First-principles data

YZrAs$_2$ (R$\bar{3}$m) / TM / calculated electronic band gap 0.00 eV
WPt$_3$ (I4/mmm), 5 GPa / HSE06 / calculated electronic band gap 0.00 eV